{"formula": "ordered SrSn0.75Si0.125Ge0.125", "sg": "Fmm2", "xc": "r2SCAN meta-GGA", "mean separation ⟨d⟩ between germanium and its 2 closest neighbors [angstrom]": 2.844}
{"formula": "In2Cu6Y6Ge", "sg": "C2/m", "xc": "r2SCAN meta-GGA", "mean separation ⟨d⟩ between germanium and its 2 closest neighbors [angstrom]": 2.758, "mean separation ⟨d⟩ between indium and its 2 closest neighbors [angstrom]": 2.761}